Simulation summary

formula; space group; theory; mixing enthalpy with respect to C222 Ga5AlSb6 and C222 Ga5AlAs6 [meV atom⁻¹]
triclinic AlGa5Sb2As4; No. 1; GGA-PBE; 17.86